Simulation summary

[HISS] Ga on Al's site near the interface of Al2O3 on Al0.25Ga0.75N(0001), 1.7 Å into the amorphous Al2O3 from interface 1, the Ga face, (0001), of Al0.25Ga0.75N against Al2O3, at a site bonded to 5 O (remark: one site in one model; shallow levels aren't counted): stable charge across the gap of Al0.25Ga0.75N = 0.00 e